Ba2 O6 Sn1 Zr1 [P4/mmm]
functional: DFT (PBE)
lowest zone-center optical phonon frequency (negative if imaginary): 83.11 cm⁻¹

Cr4 Mg1 O8 [F-43m]
functional: MACE-MPA-0 (machine-learned potential)
lowest zone-center optical phonon frequency (negative if imaginary): 117.2 cm⁻¹

paraelectric lithium tantalate
functional: DFT (PBE)
lowest zone-center optical phonon frequency (negative if imaginary): -159.4 cm⁻¹

Br6 P1 Tl3 [Fm-3m]
functional: SevenNet-0 (machine-learned potential)
lowest zone-center optical phonon frequency (negative if imaginary): -46.59 cm⁻¹

tetragonal barium carbide
functional: DFT (PBE)
lowest zone-center optical phonon frequency (negative if imaginary): 147.9 cm⁻¹

As1 Ga4 P2 Sb1 [R3m]
functional: GFN1-xTB (tight binding)
lowest zone-center optical phonon frequency (negative if imaginary): 27.16 cm⁻¹

Cr2 N4 V1 W1 [P3m1]
functional: MACE-MPA-0 (machine-learned potential)
lowest zone-center optical phonon frequency (negative if imaginary): 53.16 cm⁻¹

In6N5P [Cm]
functional: GFN1-xTB (tight binding)
lowest zone-center optical phonon frequency (negative if imaginary): 42.20 cm⁻¹

Au2 K2 N3 P1 Zr2 [Fmm2]
functional: PET-OMAD-S (machine-learned potential)
lowest zone-center optical phonon frequency (negative if imaginary): -89.06 cm⁻¹

Sc2FeAlO6 [C2/m]
functional: PET-OMat-S (machine-learned potential)
lowest zone-center optical phonon frequency (negative if imaginary): -258.1 cm⁻¹

Hg1 Te2 Zn1 [R3m], (0001)-plane biaxial strain: +3%, cell clamped out of plane
functional: PET-OMAD-S (machine-learned potential)
lowest zone-center optical phonon frequency (negative if imaginary): 29.26 cm⁻¹

Al1 Ir1 Ru1 Ti1 [P4mm], (110)-plane biaxial strain: +3.6%
functional: DFT (PBEsol)
lowest zone-center optical phonon frequency (negative if imaginary): 116.2 cm⁻¹

Mo1 S4 W1 [P-6m2], uniaxial [11-20] strain of +1%
functional: GFN1-xTB (tight binding)
remark: doubtful: it relaxed to a cell whose proportions differ from the given one's by over 8%
lowest zone-center optical phonon frequency (negative if imaginary): 22.40 cm⁻¹

L10 NiFe [P4/mmm], +1.5% uniaxial strain along [001], other dimensions held
functional: CHGNet 0.3.0 (machine-learned potential)
lowest zone-center optical phonon frequency (negative if imaginary): 132.2 cm⁻¹

Cu3 Ga1 [Pm-3m], cell parameters taken from Ni$_3$Ga
functional: DFT (PBEsol)
lowest zone-center optical phonon frequency (negative if imaginary): 191.2 cm⁻¹

silicon dicarbide (SiC$_2$) [P-3m1], (0001)-plane biaxial strain: -1%
functional: non-SCC DFTB (tight binding)
lowest zone-center optical phonon frequency (negative if imaginary): 227.2 cm⁻¹

Al1 Ga1 P2 [P3m1], P = 1.5 GPa
functional: GFN1-xTB (tight binding)
lowest zone-center optical phonon frequency (negative if imaginary): 80.61 cm⁻¹

gallium antimonide (GaSb), 2D slab
functional: r2SCAN meta-GGA
lowest zone-center optical phonon frequency (negative if imaginary): 51.60 cm⁻¹

cuprite copper(I) oxide, (111)-plane biaxial strain: +2.4%
functional: optB88-vdW
lowest zone-center optical phonon frequency (negative if imaginary): -53.91 cm⁻¹

lead(II) sulfate (PbSO$_4$) [Pmn2$_1$]
functional: SevenNet-l3i5 (machine-learned potential)
lowest zone-center optical phonon frequency (negative if imaginary): 33.81 cm⁻¹

Ag1 F1 O1 Sr1 [P4/nmm], P = 8 GPa
functional: DFT (PBE)
lowest zone-center optical phonon frequency (negative if imaginary): -130.9 cm⁻¹

SrAu2 [P6/mmm], -1% biaxial strain in the (0001) plane
functional: r2SCAN meta-GGA
lowest zone-center optical phonon frequency (negative if imaginary): 46.40 cm⁻¹

Ag2InSn [P-6m2]
functional: PET-MAD-S 1.6 (machine-learned potential)
lowest zone-center optical phonon frequency (negative if imaginary): 40.76 cm⁻¹

Pb2FeTaO6 [P4/mmm]
functional: SevenNet-0 (machine-learned potential)
remark: not the ground state
lowest zone-center optical phonon frequency (negative if imaginary): -103.4 cm⁻¹